{"compound": "Ac4SiS3", "space_group": "I4/mmm", "method": "r2SCAN+rVV10", "bare plasma frequency ω_pl [eV]": 3.82, "√⟨v_F²⟩ [×10⁵ m/s]": 6.76, "ρ_0λ product [×10⁻¹⁶ Ω m²]": 23.7, "smallest principal plasma frequency [eV]": 3.41, "Drude plasma energy (maximum over directions) [eV]": 4.01, "ρλ product along the best axis [×10⁻¹⁶ Ω m²]": 21.9}
{"compound": "Au4Sc4La5", "space_group": "I4/m", "method": "r²SCAN", "density of states at the Fermi energy [per eV per atom]": 0.86}
{"compound": "ZrCe3Rb3S8", "space_group": "R-3m", "method": "HSE06", "computed band gap [eV]": 2.48}
{"compound": "Ir2BaGe2", "space_group": "I4/mmm", "method": "r²SCAN", "bare plasma frequency ω_pl [eV]": 3.06, "√⟨v_F²⟩ [×10⁵ m/s]": 6.17, "ρ_0λ product [×10⁻¹⁶ Ω m²]": 33.4, "smallest principal plasma frequency [eV]": 2.60, "Drude plasma energy (maximum over directions) [eV]": 3.81, "ρλ product along the best axis [×10⁻¹⁶ Ω m²]": 24.1}